Computed values

Task: estimate the learned potential, on a structure that it relaxed and DFT didn't result for ZrWRu2P2(11-1) surface (space group P21/m, no. 11).
Answer: adsorption energy of N by a learned potential, on a structure that it relaxed and DFT didn't -1.72 eV

Q: What does learned potential, on a structure that it relaxed and DFT didn't give for LaIr2As2(112) surface (space group P4/nmm, no. 129)?
A: The adsorption energy of N by a learned potential, on a structure that it relaxed and DFT didn't is 0.50 eV, the adsorption energy of O by a learned potential, on a structure that it relaxed and DFT didn't is 0.33 eV and the adsorption energy of N less that of O by a learned potential, on a structure that it relaxed and DFT didn't is 0.17 eV.